Q: What does rVV10 give for BNH2 (space group P43212) (at 2 GPa)?
A: The CBM effective mass is 1.31 m0.